We ran HSE06 ΔSCF on r2SCAN+rVV10 geometries on an Ir atom (in C6H8Ir; bonded to 4 C, and to O of the surface) of the adsorbed product of the step O-H* + Ir(MeCp)(chd) → O-Ir(chd)* + MeCpH (chd = 1,3-cyclohexadiene) on α-cristobalite SiO<sub>2</sub> (101) with silanol number α<sub>OH</sub> = 4.9 nm⁻² (single silanols) (at a coverage of 0.61/nm²) (remark: not checked against measurements; the product may have lower forms; less sure for a transition metal in a compound) and found that its core-level Ir 4f7/2 binding-energy shift (relative to Ir bonded to 9 C in gaseous Ir(MeCp)(chd)) is 0.58 eV.